Calculated properties

r2SCAN+rVV10 run on C5H12F5N2P (Cc) finished: average Bader volume of C = 8.4 Å³, average Bader volume of H = 5.8 Å³, average Bader volume of P = 2.6 Å³, average Bader volume of N = 10.6 Å³, average Bader volume of F = 14.1 Å³
r2SCAN run on Ca1 Mg1 Pt1 Sn1 (Cmc21) finished: average Bader volume of Ca = 14.5 Å³, average Bader volume of Mg = 7.4 Å³, average Bader volume of Pt = 34.2 Å³, average Bader volume of Sn = 32.6 Å³
r2SCAN run on Ba1 Ga4 Pt4 (P42/nmc) finished: maximum ρλ over the transport axes = 23.9 ×10⁻¹⁶ Ω m²
r2SCAN+rVV10 run on Ce1 Pa1 Rb2 Se4 (P2/m) finished: density of states at the Fermi energy including spin-orbit interaction = 0.51 per eV per atom
r2SCAN run on Ni1 Zn3 (P63/mmc) finished: average QTAIM charge of Ni = -0.31 e, average QTAIM charge of Zn = 0.10 e
r2SCAN run on Ge1 H1 Ni2 Pu1 (Cmcm) finished: ω_p = 2.22 eV, √⟨v_F²⟩ = 2.19 ×10⁵ m/s, ρ·λ = 23.6 ×10⁻¹⁶ Ω m², minimum plasma frequency = 1.78 eV, largest principal value of ω_p = 2.66 eV, resistivity–mean free path product along the best axis = 17.5 ×10⁻¹⁶ Ω m²
r2SCAN run on ordered Ba0.5Sr0.5Mg3 (Amm2) finished: average Bader volume of Ba = 33.2 Å³, average Bader volume of Sr = 24.6 Å³, average Bader volume of Mg = 33.1 Å³
r2SCAN run on Al5 S21 Y9 (R3) finished: single-crystal elastic constant C11 = 117 GPa, single-crystal elastic constant C12 = 35.4 GPa, single-crystal elastic constant C13 = 47.1 GPa, single-crystal elastic constant C33 = 104 GPa, single-crystal elastic constant C44 = 39.4 GPa, single-crystal elastic constant C14 = 0.0 GPa